Ti10Ga3As3 (P-62m, hexagonal), neutral Ti interstitial, 48-site supercell, all Δμ = 0 relative to the elemental phases by r²SCAN => formation energy E_f 2.72 eV